Simulation summary

crystal & symmetry & case & functional & remark & frequency of the lowest Γ-point optical mode (negative values denote imaginary frequencies) [cm-1] \\
\hline
2H-CuInO2 & P63/mmc & - & r²SCAN & - & 37.33 \\
ZrS2 & Fd-3m & - & PBEsol & - & 59.95 \\
antiferrodistortive strontium titanate & - & -1% biaxial strain parallel to (001) & rigid-ion Morse (force field) & doubtful & 171.7 \\
ordered ZnSe0.4Te0.6 & I-4m2 & - & PBEsol & - & 42.21 \\